Compound; Space group; System; Theory; Work function [eV]
hexagonal Ga3MnY2; P6_3/mmc, No. 194; (10-10) facet, 9.5 Å slab; r2SCAN+rVV10; 3.1